Crystal & Symmetry & Theory & Result \\
\hline
V-W-Al compound VW5Al2 & P-4m2, #115 & r2SCAN & states at the Fermi level per eV per atom of its element (V 3d) 0.60; states at the Fermi level per eV per atom of its element (W 5d) 0.32; states at the Fermi level per eV per atom of its element (Al 3p) 0.099 \\
rubidium cobalt fluoride (Rb2CoF4) & I4/mmm, #139 & r²SCAN+U & largest spin moment within a sphere 2.63 μB \\